FeCoRh2As4 (iron cobalt rhodium arsenide) [Cc]
functional: optPBE-vdW
remark: doubtful: it includes the strain energy of another functional's geometry
energy of mixing from CoRhAs2 and FeRhAs2 in the Pmn21 structure: -5.249 meV/atom

Fe3CoRh4As8 (iron cobalt rhodium arsenide) [Cm]
functional: LDA
remark: doubtful: it includes the strain energy of another functional's geometry
energy of mixing from CoRhAs2 and FeRhAs2 in the Pmn21 structure: -6.703 meV/atom